DFT results

1. In₂CdTeSSe₂ in #1: BLYP+D3(BJ) heat of formation -0.58 eV/atom
2. Be<sub>3</sub>Cd<sub>3</sub>Se<sub>4</sub>Te<sub>2</sub> in P3m1: r2SCAN meta-GGA heat of formation -0.60 eV/atom
3. In<sub>2</sub>BaTe<sub>4</sub> in Cccm: HSE06 hybrid DFT heat of formation -0.95 eV/atom
4. CuCsC<sub>2</sub> in P4/mmm: r²SCAN+SOC heat of formation 0.17 eV/atom